Computed values

Calculations on a Ge atom (in Cl2Ge; bonded to 2 Cl, and to 2 O of the surface) of the adsorbed product of the step O-H* + O-GeCl3* → (O)2GeCl2* + HCl (earlier: GeCl4 binds at O-H and loses Cl as HCl) on amorphous SiO2 surface at a coverage of 4.1 OH per nm² (adsorbed at a surface density of 0.69 × 10¹⁴ per cm²) with PBEsol ΔSCF on r2SCAN+rVV10 geometries (remark: not checked against measurements; one small patch, and a learned potential made the glass; the surface is metastable, as it has a lower form; a 3p hole stands in for the 3d one; the product may have lower forms) yield a ΔEB(Ge 3d5/2) relative to Ge bound to 4 Cl in GeCl4(g) of -0.86 eV.